First-principles data

Compound, Symmetry, Case, Theory, Result
LaMn2Si2N, Cmmm, +0.5% uniaxial strain along [100], DFT-PBEsol, "near-Fermi-level density of states (DOS, window half-width ≈ 0.4 eV) 0.693 states/eV per atom; highest spin moment of any atom 1.876 μ_B; E(ε) − E(0) 0.295 meV atom⁻¹; σ_uniaxial (tensile > 0) 1.368 GPa"
BaMgAu2Zn, F222, I-4m2 order, BEEF-vdW, "near-Fermi-level density of states (DOS, window half-width ≈ 0.4 eV) 0.458 states/eV per atom"